Calculated properties

HgMnTeO6 (P-31c)
functional: r2SCAN+U
remark: the magnetic order is undecided
total magnetic moment per atom: 0.33 μB/atom

triclinic Hf2TiNb4C5 (P-1, #2), neutral C monovacancy, C-rich chemical potentials
functional: r2SCAN
E_f: 2.23 eV

tetragonal W8ReAl2Si6 (I4mm, #107)
functional: r2SCAN
ρ: 12.85 g/cm^3
decomposition energy (negative if stable): 36 meV/atom
cohesive energy (E_coh): 6.48 eV/atom
total DOS at the Fermi energy: 0.24 per eV per atom

hexagonal Hg3Nb13N12(0001) slab (P-6m2, #187)
functional: r2SCAN
surface energy γ: 0.24 J m-2

CaPb2S3 (C2/m)
functional: r2SCAN+rVV10
total magnetic moment per atom: 0.00 μB/atom

tetragonal SrAgSF (P4/nmm, #129)
functional: r2SCAN+rVV10
B0: 69 GPa

triclinic BeGa23Nb5PO48 (P1, #1)
functional: HSE06
computed energy band gap: 1.04 eV

AgScTe2 (P3m1)
functional: r2SCAN+rVV10
V/N: 28.8 Å³ per atom

Ga5Al3F22 (P1)
functional: r2SCAN+rVV10
B0: 44 GPa

tetragonal PdSiSe3 (P4212, #90)
functional: rev-vdW-DF2
ρ: 5.17 g/cm^3
decomposition energy (negative if stable): 53 meV/atom

monoclinic Al17P18H3 (Cm, #8)
functional: r2SCAN
ρ: 2.26 g/cm^3
decomposition energy (negative if stable): 29 meV/atom
cohesive energy (E_coh): 4.04 eV/atom

sulvanite-type copper vanadium telluride(100) slab, against: TiO2
functional: band alignment (HSE06, as a correction to r2SCAN+rVV10)
HSE06 electron injection barrier from rutile TiO2 at the most stable facet: 1.42 eV
hole barrier height from rutile TiO2 (HSE06): -3.71 eV
lowest energy barrier for charge injection from rutile-phase TiO2 with the HSE06 hybrid functional: -3.71 eV

SrCaZr2O6 (R-3)
functional: B3LYP
E_form: -3.60 eV/atom

tetragonal Sn2Ta2O7 (I-42d, #122)
functional: HSE06
E_form: -2.21 eV/atom

trigonal Tm2O2(CN2) (P-3m1, #164)
functional: G₀W₀@r2SCAN
remark: 4f levels left out
one-shot GW band gap: 6.10 eV

tetragonal CrGeTe2 (P4/mmm, #123)
functional: r2SCAN+rVV10
B0: 61 GPa